Simulation summary

We ran DFT-HSE06 on Al3AsGa3N2P3 [Cm] (remark: doubtful: it includes the strain energy of another functional's geometry) and found that its mixing energy relative to Ga6N2P3As and Al6N2P3As in the Cm structure is 8.478 meV atom⁻¹.